Simulation summary

cyclo[C(CHC)CH(O)CHCHCH]* + O* → cyclo[C(CHC)CH(O)CHCCH]* + OH* on Rh(100) | rev-vdW-DF2 (remark: this method missed its lab check) | activation barrier from the separately adsorbed reactants: 1.38 eV
GaAs(110) fully covered with Ga–OH and As–H groups (one adsorbate per top-layer Ga or As), band of the antisymmetric deformation of CH3 bonded to Si (6 modes per cell) at the reacting site after the step O-H* + SiMe3(NMe2) → O-SiMe3* + HNMe2, 1.4 nm² supercell | r2SCAN+rVV10 (remark: the product may have lower forms) | harmonic wavenumber of the band's lowest mode: 1433 cm-1 | harmonic wavenumber of the band's highest mode: 1462 cm-1 | harmonic wavenumber (as seen by a field normal to the surface): 1461 cm-1 | harmonic wavenumber (as seen by a field parallel to the surface): 1446 cm-1
gaseous Zr(MeCp)2Me, name: methylbis(methylcyclopentadienyl)zirconium | binary-encounter-Bethe (BEB) theory on G0W0 levels//ωB97X-D3(BJ) (remark: not checked against measurements) | total electron-impact ionization cross section at 50 eV: 38.7 Å² | total electron-impact ionization cross section at 70 eV: 40.1 Å² | total electron-impact ionization cross section at 100 eV: 38.5 Å² | total electron-impact ionization cross section at 200 eV: 29.9 Å² | total electron-impact ionization cross section at 500 eV: 17.3 Å² | total electron-impact ionization cross section at 1000 eV: 10.4 Å²
surface decomposition of AlFI2* to AlFI* + I* on the Al termination of Ni2Al3(10-11) | harmonic transition-state theory on RPBE//rev-vdW-DF2 | log10 of the forward rate constant in s⁻¹ (200 °C): 8.7 | log10 of the forward rate constant in s⁻¹ (300 °C): 9.3 | log10 of the forward rate constant in s⁻¹ (400 °C): 9.7 | log10 of the backward rate constant in s⁻¹ (300 °C, per site at unit coverages): 7.3 | log10 of the reaction probability per collision from the gas (300 °C): 0.0
SiH2I2 adsorbate on the Si termination of Mo3Si(110) with an existing PF3 adlayer (3.7 PF3 nm⁻²), 1.35 nm² surface supercell | optB88-vdW//rev-vdW-DF2 (remark: the same calculation in rev-vdW-DF2 missed its lab check on clean surfaces; the layer rearranges into a higher form than its reference, and a lower one may exist; an adsorbed state may be short-lived; it may split as it lands) | change in adsorption energy from the clean surface (positive if weaker): 0.78 eV
V_O in a-In-Mg-Zn-O (In:Mg:Zn = 3:1:2), mean value over the sites | DD-PBE0 (remark: a learned potential made the glass; not checked against measurements) | lowest single-hop barrier (charge +2, the vacancy moves): 0.77 eV
one C atom on a free-standing graphene sheet bearing a Stone–Wales defect | RPBE-D3(0) on r2SCAN+rVV10 geometries (remark: r2SCAN+rVV10 missed the one such barrier measured; bonds of the sheet break open; changing places with one of the sheet's atoms may be far easier; partly strain, at r2SCAN+rVV10's lattice constant) | energy relative to the free atom (at the transition state for passing through): -2.98 eV | energy relative to an adatom on the pristine sheet (at the transition state for passing through): -1.84 eV
bare NiAl(110), ordered monolayer of the carboxylic acid C7H6O2 (R-COOH → RCOO* + ½ H2, R = phenyl), 4.33 molecules per nm², 2 per cell | rev-vdW-DF2 (remark: this kind of calculation missed its lab check) | monolayer thickness (from the uncoated surface's top atom to the molecules', not counting H): 6.8 Å
HfO2(-111) (monoclinic, hydroxylated, terminal OH 2.3/nm², bridging OH 2.3/nm²), band of the O-H stretch of hydrogen-bonded OH bonded to two Hf (one mode per cell) at the reacting site after the step O-H* + HfCp2Cl2 → O-Hf(C5H5)2Cl* + HCl, 1.3 nm² supercell | r2SCAN+rVV10 (remark: the product may have lower forms) | mean length of the stretching bonds: 0.981 Å | Cartesian force constant between the bond's two atoms (along the bond): 40.4 eV/Å² | hydrogen-bond length from H to O: 1.89 Å
W (Pm-3n), Zr on W's site, the lowest of the inequivalent sites | PBEsol on r2SCAN geometries (remark: not checked against measurements) | solution energy (against bulk Zr): 0.35 eV
reaction MoO2(acac)2* → MoO(acac)2* + O* on Mo(110) precovered with 9.1 O per nm², 1.75 nm² cell, acac: acetylacetonate | rev-vdW-DF2 (remark: this method missed its lab check on clean surfaces' barriers; the saddle is mainly another motion than the bond's breaking) | activation barrier from the adsorbed reactant: 0.46 eV | energy of the transition state relative to the gas-phase reactant: -4.65 eV
adsorbed Bi monomer at a type-B step (triangular microfacet) on Cu(111) | transition-state theory on PBEsol with r2SCAN+rVV10's prefactor (remark: the same calculation in r2SCAN+rVV10 missed its lab check on barriers; the prefactor is assumed, and may be tenfold off; only a scale, as the barrier is under 3 kT) | rate per path of descending the step by exchange (25 °C): 1.2e+11 s⁻¹ | rate per path of descending the step by exchange (100 °C): 1.9e+11 s⁻¹ | rate per path of descending the step by exchange (250 °C): 3e+11 s⁻¹ | rate per path of descending the step by exchange (400 °C): 4e+11 s⁻¹
diamond cubic Si (Fd-3m), defect pair of substitutional antimony and a silicon interstitial, spin moment 0 μB at q = +1, 1 μB at q = 0, metastable structure at q = +1 and 0 | HSE06 (remark: such values missed their lab check) | emission width at 0 K (electron capture at charge +1): 0.08 eV | emission width at 0 K (hole capture at charge 0): 0.09 eV
a 5-atom Cu cluster on bare Si0.5Ge0.5(100), with buckled dimers (p(2×2)), lowest form found, unreacted with the surface | PBEsol (remark: the same calculation in r2SCAN+rVV10 missed its lab check; an atom lies within the surface; includes a change of depth between the clusters; rests on an intact structure that is metastable against reacting with the surface) | energy to detach one atom as an isolated adatom: 0.69 eV | energy to split into adsorbed clusters of 3 and 2 atoms: 0.69 eV
near-interface C interstitial in the nitrided SiO2/4H-SiC(11-20) stack, 7.3 Å deep in the 4H-SiC at interface 2, +2 charge state bonded to 1 C + 2 Si, -2 charge state bonded to 1 C + 3 Si | HSE06 (remark: one site in one model; this method missed its lab check) | effective correlation energy U (charge +1): 0.65 eV | effective correlation energy U (charge 0): 1.07 eV | effective correlation energy U (charge -1): 0.26 eV
CHf (Fm-3m), rhenium diffusing by the vacancy mechanism, Hf-site substitutional–vacancy pair, vacancy also on the Hf site | RPBE on r2SCAN geometries (remark: not checked against measurements) | solute-vacancy binding energy (positive if they attract): 1.14 eV